formula, system, theory, remark, "E_B(Sb 3d5/2) (E_F = 0, calibrated to one experimental line) [eV]"
bare (111)-oriented copper surface, "Sb atom (bonded to 3 Cu of the surface) of reacted SbBr3 (split into Sb (on Cu) and 3 × Br (on Cu)), coverage 1.14 per nm²", r2SCAN ΔSCF on r2SCAN+rVV10 geometries, "its lab check passed, but had no case like this; its calibration, in a metal, may not carry over; other products may be lower", 526.92